## Ca2LaNbO6 [Pc], O vacancy, site 2a at 0.39 0.43 0.19
DD-RSH-CAM results
remark: further charges may be stable
transition level above valence band (+2/+1): 4.43 eV
transition level below conduction band (+2/+1): 1.98 eV
transition level above valence band (+1/0): 5.14 eV
transition level below conduction band (+1/0): 1.27 eV

## Ba2TiS4 [Pnma], Ho on Ba's site, site 4c at 0.02 0.25 0.17
HSE06 results
remark: further charges may be stable; 4f levels left out
transition level above valence band (+1/0): 2.54 eV
transition level below conduction band (+1/0): 0.42 eV